TiZrGe (space group Ima2), on the lattice of TiNbGe; r2SCAN; resistivity at 300 K 21.7 μΩ cm